First-principles data

[GGA-PBEsol] Au3Ag7 [C2/m] (remark: without LO-TO splitting): highest phonon wavenumber at q = 0 (without LO–TO splitting) = 171 cm⁻¹